Calculated properties

HSE06 predicts that Ba4AgAu2Bi (space group R-3m) has a formation energy from the elements of -0.7 eV/atom.